Calculated properties

fluorinated α-Al2O3(0001), with 15.3 bridging F per nm², etch step *AlF3 + HCl(g) → *AlF3-Cl + H (on 1 O) (HCl splitting its H-Cl bond), in-plane supercell area: 1.37 nm2 by r²SCAN+rVV10 (remark: not checked against measurements; a lower path may exist; a surface atom is also pulled from its site; the reacting atom has left the lattice) => activation energy of the reverse reaction 3.81 eV
H2O* → OH* + H* on Cp-precovered Mo(110) (2.3 Cp/nm²), periodic surface cell of 1.75 square nanometres by r²SCAN+rVV10//rev-vdW-DF2 (remark: the same calculation in rev-vdW-DF2 missed its lab check on clean surfaces' barriers; the clean surface's cell may differ in width) => coverage-induced shift of the transition-state energy from its clean-surface value, both relative to the gas phase 0.11 eV
the third transition state in the aqueous cleavage of the Si-H bond of Si(OH)3-H by OH⁻, 3 further explicit waters, etchant at 1 mol/L, associative path; at this point: H transfer by B3LYP-D4/C-PCM => r(Si–H_leaving) 3.421 angstrom, modulus of the imaginary frequency ωi 1231 cm-1
decomposition of surface-bound CH2CCH2 to surface-bound CH2CCH and hydrogen adatom on Ru(10-11) by optB88-vdW//rev-vdW-DF2 (remark: not checked against measurements) => reaction energy for separately adsorbed reactants and products -0.47 eV
tetragonal Hf0.5Zr0.5O2 (P42/nmc), coherent with the (001) plane of the polar phase at 0% biaxial strain, in its own most stable orientation, one SQS supercell (Hf16Zr16O64) by HSE06 on r²SCAN+rVV10 geometries (remark: the same calculation in r2SCAN+rVV10 missed its lab check) => total energy relative to the ferroelectric orthorhombic (Pca2_1) film 58.5 meV per formula unit
H-Si(110) surface with each top Si atom singly terminated, etch step (*Si)(*SiH)SiF2 → the surface without it + SiF2(g) (SiF2 leaving; once the site has reacted with 1 HF), lateral cell size: 1.25 nm² by HSE06-D3(BJ)//r²SCAN+rVV10 (remark: r2SCAN+rVV10 missed its lab check on desorption) => reaction energy (products separated) 2.06 eV, energy required to desorb the volatile reaction product 0.43 eV
amorphous InGaZnO4 with 6.9 OH per nm², Cl atom (bonded to Ga of the surface) of reacted Si2Cl6 (split into Cl5Si2 (on O) and Cl (on Ga)), coverage 0.86 per nm² by PBEsol ΔSCF on r²SCAN+rVV10 geometries (remark: not checked against measurements; one small patch, and a learned potential made the glass; the surface is metastable, as it has a lower form; other products may be lower) => ΔBE(Cl 2p3/2) vs. Cl bonded to Si in Si2Cl6(g) -2.94 eV
cubic Au in Fm-3m, aluminum replacing gold at the intrinsic stacking fault on the (111) plane by r²SCAN (VASP) (remark: this method missed its lab check) => Δγ per 1% of sites (dilute random solution estimate) -2.8 mJ/m²
orthorhombic ScGe in Cmcm, r²SCAN meta-GGA geometry, axes labelled b, a, c from longest to shortest by DFT-r2SCAN => ballistic conductance per unit area across the (111) plane 0.563 ×10¹⁵ S/m²
gas-phase dissociative ionization e⁻ + MoCl3(OEt) → MoCl3⁺ + OEt + 2 e⁻ by B2GP-PLYP-D3(BJ)//ωB97X-D3(BJ) (remark: not checked against measurements; a structure keeps a stray imaginary mode) => thermochemical onset at 0 K 12.34 eV
HF on AlN(0001) terminated by a 3:1 mix of NH2 and NH3 on the top Al atoms, not dissociated, surface concentration 1.00E14 cm-2 by HSE06-D3//r²SCAN+rVV10 (remark: not checked against measurements; the slab has an unscreened polarization field; at best metastable, as a reacted form is lower in r2SCAN+rVV10) => adsorbate binding energy Eb (more negative = stronger binding) -0.41 eV
a regular As-As bond near the interface of Al2O3 on As-terminated In0.5Ga0.5As(001), 1.2 Å into the In0.5Ga0.5As from interface 2, the lower As-terminated (001) face of In0.5Ga0.5As against Al2O3, at a site bonded to 1 Al + 1 As + 1 Ga + 1 In, Fermi level at the VBM of In0.5Ga0.5As by HISS (remark: one site in one model; a lower state of another sort isn't counted; not checked against measurements) => formation energy referenced to the neutral as-built site, charge state 0 0.00 eV